a 4-layer GaS slab stacked AbbA BccB AbbA BaaB from bottom to top (site letters run upward through the stack, cations lowercase and anions uppercase) was studied in LDA (remark: not checked against measurements), where its cell parameter a (kept at the isolated-layer value) equals 3.532 Å, its electrostatic potential offset between vacuum plateaus (top minus bottom) equals 0.0 mV and its 2D electric polarization along the upward surface normal equals 0.000 pC/m.
a PtSSe (Se-Pt-S from the bottom) on SnS2 bilayer as its top layer slides from the AbC AcB into the AbC BaC stacking (bottom-up stacking notation, uppercase anions, strained into a commensurate 1×1 cell) was studied in optB86b-vdW (remark: not checked against measurements), where its lattice parameter a equals 3.646 Å, its change in the electrostatic potential jump, upper minus lower vacuum equals -208.7 mV and its switchable vertical polarization in 2D (half the absolute difference in areal dipole density between the two states) equals 0.924 pC/m.
Within rev-vdW-DF2, a bilayer of GaSe-type GaInSe2 (Se-Ga-In-Se from the bottom) sliding from AbbA BccB to AbbA CaaC stacking (sites lettered from the bottom, anions in capitals) (remark: not checked against measurements) is found to have a cell parameter a (kept at the isolated-layer value) of 3.904 Å, a change in the electrostatic potential jump, upper minus lower vacuum of 35.3 mV and a switchable vertical polarization in 2D (half the absolute difference in areal dipole density between the two states) of 0.156 pC/m.
6-layer WSe2 stacked AbA BcB AbA CaC BcB CaC from bottom to top (site letters run upward through the stack, cations lowercase and anions uppercase) was studied in optB86b-vdW (remark: not checked against measurements), where its cell parameter a (kept at the isolated-layer value) equals 3.297 Å, its electrostatic potential offset between vacuum plateaus (top minus bottom) equals 50.8 mV and its 2D electric polarization along the upward surface normal equals 0.450 pC/m.
a 5-layer stack of InSe in AbbA BccB CaaC AbbA CaaC stacking (sites lettered from the bottom, anions in capitals) was studied in LDA (remark: not checked against measurements), where its cell parameter a (kept at the isolated-layer value) equals 3.951 Å, its electrostatic potential offset between vacuum plateaus (top minus bottom) equals -19.4 mV and its 2D electric polarization along the upward surface normal equals -0.172 pC/m.
Within optB86b-vdW, a bilayer of GaSe-type In2SeTe (Te-In-In-Se from the bottom) on GaSe-type In2SeTe (Se-In-In-Te from the bottom) sliding from AbbA BaaB to AbbA CbbC stacking (site letters run upward through the stack, cations lowercase and anions uppercase) (remark: not checked against measurements) is found to have a cell parameter a (kept at the isolated-layer value) of 4.169 Å.